DFT results

Task: estimate the PBEsol result for Ag1 Au1 Ni10 (C2/m, No. 12).
Answer: mean Au–neighbor distance (12 nearest neighbors) 2.567 Å and mean Ag–neighbor distance (12 nearest neighbors) 2.568 Å

Task: estimate the r2SCAN result for Au1 Ni5 Pd2 (Cmmm, No. 65).
Answer: mean Au–neighbor distance (12 nearest neighbors) 2.652 Å